Simulation summary

hexagonal CaCu₂Al₃ [P6/mmm] was studied in DFT-r2SCAN, where its resistivity ρ at 300 K equals 8.8 μΩ cm.